According to r²SCAN, a Ga atom (bonded to 4 O; 2.47 Å from the defect) at interstitial H (charge -1; as a hydroxyl; nearest metals Ga at 2.5 Å, Ga at 2.6 Å, Zn at 2.6 Å, In at 2.7 Å and Ga at 2.8 Å) in amorphous InGaZnO4 (cooled at 270 K/ps) (remark: such values missed their lab check; a learned potential made the glass; it may ionize in a larger cell; metals trap two of the electrons, and in HSE06 such forms are almost never as stable as charge +1; includes a lasting rearrangement of the glass) has a NQCC C_Q for Ga-71 of -12.8 MHz and an electric-field-gradient (EFG) asymmetry η of 0.33.